ScTe2 (scandium telluride) (#205)
functional: PBE
magnetic moment: 0.00 Bohr magnetons per atom

NiFe2WN4 (nickel iron tungsten nitride) (#121)
functional: r²SCAN
magnetic moment: 0.00 Bohr magnetons per atom

AcNi2Sn2 (I4/mmm)
functional: r²SCAN
magnetic moment: 0.00 Bohr magnetons per atom

KTi2F9 (potassium titanium fluoride) (#123)
functional: r²SCAN
magnetic moment: 0.00 Bohr magnetons per atom

YNaSF2 (#99)
functional: r²SCAN
magnetic moment: 0.00 Bohr magnetons per atom

intermetallic Zr2Al (#189)
functional: r²SCAN
magnetic moment: 0.00 Bohr magnetons per atom

Tm3SiC (#63)
functional: r²SCAN
remark: 4f moments left out
magnetic moment: 0.23 Bohr magnetons per atom

intermetallic Ca3Au (#62)
functional: r²SCAN
magnetic moment: 0.00 Bohr magnetons per atom

CoFeVO5 (C2/c)
functional: r2SCAN+U
magnetic moment: 0.00 Bohr magnetons per atom

AgBi2VO6 (silver bismuth vanadium oxide) (#4)
functional: r²SCAN
magnetic moment: 0.00 Bohr magnetons per atom

Sc2RuTe2 (I-42d)
functional: r²SCAN
magnetic moment: 0.00 Bohr magnetons per atom

rock-salt NaBr (Fm-3m)
functional: r²SCAN
magnetic moment: 0.00 Bohr magnetons per atom

LaCa4SbTe4 (#87)
functional: r²SCAN
magnetic moment: 0.00 Bohr magnetons per atom

CsLi3TiS4 (cesium lithium titanium sulfide) (#215)
functional: r2SCANh
magnetic moment: 0.00 Bohr magnetons per atom

Ti3Sn2O8 (titanium tin oxide) (#166)
functional: r2SCAN+rVV10
magnetic moment: 0.00 Bohr magnetons per atom

ThMn12-type YFe12 (I4/mmm)
functional: PBE
magnetic moment: 1.98 Bohr magnetons per atom

EuMnO2 (P4/mmm)
functional: r²SCAN
magnetic moment: 0.77 Bohr magnetons per atom

Ra3IBr5 (#44)
functional: r2SCAN+rVV10
magnetic moment: 0.00 Bohr magnetons per atom

RbNi2AlO6 (P-31m)
functional: r2SCAN+rVV10
magnetic moment: 0.00 Bohr magnetons per atom

intermetallic Li3La3Tl2In (#174)
functional: r²SCAN
magnetic moment: 0.00 Bohr magnetons per atom

SiAs2O5 (P-421m)
functional: r2SCAN+rVV10
magnetic moment: 0.00 Bohr magnetons per atom

KCoCrF6 (I-4m2)
functional: r²SCAN
magnetic moment: 0.67 Bohr magnetons per atom

LuCsSeBr2 (#62)
functional: r2SCAN+rVV10
magnetic moment: 0.00 Bohr magnetons per atom

Li2InGaTe4 (lithium indium gallium telluride) (#6)
functional: HSEsol
magnetic moment: 0.00 Bohr magnetons per atom

LiMn3CrO8 (lithium manganese chromium oxide) (#160)
functional: r2SCAN+U
magnetic moment: 0.92 Bohr magnetons per atom

Tl2Mg3Te4 (thallium magnesium telluride) (#134)
functional: r2SCAN+rVV10
magnetic moment: 0.00 Bohr magnetons per atom

BaHgSe2 (barium mercury selenide) (#26)
functional: r²SCAN
magnetic moment: 0.00 Bohr magnetons per atom

Li7SbTe2 (I4/mmm)
functional: r2SCAN+rVV10
magnetic moment: 0.00 Bohr magnetons per atom

Gd2PdZn (Fm-3m)
functional: PBE
magnetic moment: 0.00 Bohr magnetons per atom

Sr2MnP2 (strontium manganese phosphide) (#72)
functional: PBE
magnetic moment: 0.00 Bohr magnetons per atom

MoBr3 (Pmmn)
functional: r2SCAN+rVV10
magnetic moment: 0.00 Bohr magnetons per atom

LaCrReO6 (lanthanum chromium rhenium oxide) (#216)
functional: r²SCAN
magnetic moment: 0.22 Bohr magnetons per atom